Calculated properties

Crystal & Symmetry & Functional & Result \\
\hline
C20H12O5W & P-1, #2 & r2SCAN+rVV10 & per-atom electron population of the occupied O(2p) states 4.3; occupied O 2p band center relative to the valence band maximum -6.60 eV \\
La4CoIn3 & P4/mmm, #123 & r2SCAN & per-atom electron population of the occupied In(5s) states 1.2; centre of gravity of the occupied In 5s states with respect to the Fermi energy -5.30 eV; per-atom electron population of the occupied In(5p) states 2.0; centre of gravity of the occupied In 5p states with respect to the Fermi energy -1.43 eV \\
europium hydride bromide (EuHBr) & P4/nmm, #129 & r2SCAN & per-atom electron population of the occupied Br(4p) states 5.3; occupied Br 4p band center relative to the valence band maximum -5.14 eV \\
SrCu2Au4 & I4/mmm & r2SCAN & per-atom electron population of the occupied Cu(3d) states 9.8; centre of gravity of the occupied Cu 3d states with respect to the Fermi energy -2.35 eV; per-atom electron population of the occupied Au(5d) states 9.8; centre of gravity of the occupied Au 5d states with respect to the Fermi energy -4.55 eV \\
Pd6Cu2Zn & C2/m, #12 & r2SCAN & per-atom electron population of the occupied Pd(4d) states 9.4; centre of gravity of the occupied Pd 4d states with respect to the Fermi energy -2.56 eV; per-atom electron population of the occupied Cu(3d) states 9.8; centre of gravity of the occupied Cu 3d states with respect to the Fermi energy -2.06 eV; per-atom electron population of the occupied Zn(3d) states 10; centre of gravity of the occupied Zn 3d states with respect to the Fermi energy -6.95 eV \\
SrZnF6 & P-1 & r2SCAN & per-atom electron population of the occupied Zn(3d) states 9.9; occupied Zn 3d band center relative to the valence band maximum -3.41 eV; per-atom electron population of the occupied F(2p) states 5.5; occupied F 2p band center relative to the valence band maximum -2.61 eV \\
Na3PbIn3Br8 & R-3m, #166 & r2SCAN+rVV10 & per-atom electron population of the occupied Br(4p) states 5.5; occupied Br 4p band center relative to the valence band maximum -2.34 eV \\
Cs2KNp2O7 & P-1 & r2SCAN+U & per-atom electron population of the occupied Np(5f) states 3.6; occupied Np 5f band center relative to the valence band maximum -1.92 eV; per-atom electron population of the occupied O(2p) states 4.7; occupied O 2p band center relative to the valence band maximum -2.74 eV \\
Ca2Pt3AuGa4 & P-4m2, #115 & r2SCAN & per-atom electron population of the occupied Ga(4p) states 2.4; centre of gravity of the occupied Ga 4p states with respect to the Fermi energy -3.48 eV \\
C5H14Cl4N3Sb & P-1, #2 & r2SCAN+rVV10 & per-atom electron population of the occupied Sb(5p) states 1.6; occupied Sb 5p band center relative to the valence band maximum -3.51 eV; per-atom electron population of the occupied C(2p) states 2.9; occupied C 2p band center relative to the valence band maximum -5.17 eV; per-atom electron population of the occupied Cl(3p) states 5.5; occupied Cl 3p band center relative to the valence band maximum -1.98 eV \\
La4Rh2I & R-3m & r2SCAN+rVV10 & per-atom electron population of the occupied I(5p) states 5.2; centre of gravity of the occupied I 5p states with respect to the Fermi energy -5.13 eV \\
VAs2O7 & P2_1, #4 & r2SCAN+U & per-atom electron population of the occupied O(2p) states 4.9; occupied O 2p band center relative to the valence band maximum -3.41 eV \\
YIr4Ga6 & P-6m2, #187 & r2SCAN & per-atom electron population of the occupied Y(4d) states 1.9; centre of gravity of the occupied Y 4d states with respect to the Fermi energy -2.78 eV; per-atom electron population of the occupied Ir(5d) states 8.1; centre of gravity of the occupied Ir 5d states with respect to the Fermi energy -2.85 eV; per-atom electron population of the occupied Ga(4s) states 1.1; centre of gravity of the occupied Ga 4s states with respect to the Fermi energy -7.01 eV \\
YbV(AsO4)2 & C2/m, #12 & r2SCAN+U & per-atom electron population of the occupied Yb(5d) states 1.0; centre of gravity of the occupied Yb 5d states with respect to the Fermi energy -4.82 eV; per-atom electron population of the occupied Yb(4f) states 13.2; centre of gravity of the occupied Yb 4f states with respect to the Fermi energy -1.72 eV; per-atom electron population of the occupied V(3d) states 3.0; centre of gravity of the occupied V 3d states with respect to the Fermi energy -2.68 eV \\
Cs2Rh3S4 & Fmmm, #69 & r2SCAN+rVV10 & per-atom electron population of the occupied Cs(5p) states 6.0; occupied Cs 5p band center relative to the valence band maximum -8.82 eV; per-atom electron population of the occupied Rh(4d) states 8.0; occupied Rh 4d band center relative to the valence band maximum -2.48 eV; per-atom electron population of the occupied S(3p) states 4.6; occupied S 3p band center relative to the valence band maximum -3.75 eV \\
Ni3VSe2S2 & Cmm2, #35 & r2SCAN & per-atom electron population of the occupied S(3p) states 4.6; centre of gravity of the occupied S 3p states with respect to the Fermi energy -4.51 eV \\
Zr2ON2 & C2, #5 & r2SCAN & per-atom electron population of the occupied Zr(4d) states 1.9; occupied Zr 4d band center relative to the valence band maximum -3.02 eV; per-atom electron population of the occupied O(2p) states 4.9; occupied O 2p band center relative to the valence band maximum -3.69 eV; per-atom electron population of the occupied N(2p) states 4.2; occupied N 2p band center relative to the valence band maximum -1.90 eV \\
Sc4IrAg & F-43m, #216 & r2SCAN & per-atom electron population of the occupied Sc(3d) states 1.8; centre of gravity of the occupied Sc 3d states with respect to the Fermi energy -1.53 eV; per-atom electron population of the occupied Ir(5d) states 8.2; centre of gravity of the occupied Ir 5d states with respect to the Fermi energy -2.98 eV; per-atom electron population of the occupied Ag(4d) states 9.7; centre of gravity of the occupied Ag 4d states with respect to the Fermi energy -5.21 eV \\
Zr3Fe5Co3Al & R3m & r2SCAN & per-atom electron population of the occupied Al(3p) states 2.6; centre of gravity of the occupied Al 3p states with respect to the Fermi energy -3.32 eV \\
K3Al2H9 & P6_3/mmc, #194 & r2SCAN & per-atom electron population of the occupied K(3p) states 6.0; occupied K 3p band center relative to the valence band maximum -13.05 eV; per-atom electron population of the occupied Al(3p) states 2.1; occupied Al 3p band center relative to the valence band maximum -2.84 eV; per-atom electron population of the occupied H(1s) states 1.3; occupied H 1s band center relative to the valence band maximum -2.06 eV \\
BaSrPb2O6 & Pmc21 & r2SCAN & per-atom electron population of the occupied Ba(5p) states 5.9; occupied Ba 5p band center relative to the valence band maximum -10.11 eV; per-atom electron population of the occupied Pb(6s) states 0.9; occupied Pb 6s band center relative to the valence band maximum -6.69 eV; per-atom electron population of the occupied Pb(6p) states 0.9; occupied Pb 6p band center relative to the valence band maximum -2.93 eV \\
Hf3PdPt2ZnIn2 & Amm2, #38 & r2SCAN & per-atom electron population of the occupied Hf(5d) states 3.0; centre of gravity of the occupied Hf 5d states with respect to the Fermi energy -2.78 eV; per-atom electron population of the occupied Pd(4d) states 9.3; centre of gravity of the occupied Pd 4d states with respect to the Fermi energy -3.75 eV; per-atom electron population of the occupied Pt(5d) states 8.8; centre of gravity of the occupied Pt 5d states with respect to the Fermi energy -4.17 eV \\
Hg2PBrCl & C2/m, #12 & r2SCAN+rVV10 & per-atom electron population of the occupied Cl(3p) states 5.6; occupied Cl 3p band center relative to the valence band maximum -2.37 eV \\
Ga2Ge2O7 & C2/m, #12 & r2SCAN & per-atom electron population of the occupied Ga(4s) states 0.5; occupied Ga 4s band center relative to the valence band maximum -5.75 eV; per-atom electron population of the occupied Ga(4p) states 0.7; occupied Ga 4p band center relative to the valence band maximum -3.48 eV; per-atom electron population of the occupied Ge(4s) states 0.5; occupied Ge 4s band center relative to the valence band maximum -7.36 eV \\